At the B2GP-PLYP-D3(BJ)//ωB97X-D3(BJ) level, the gas-phase dissociation MgCp(iPr) → MgCp + iPr (remark: not checked against measurements) shows a D_0 of 2.17 eV.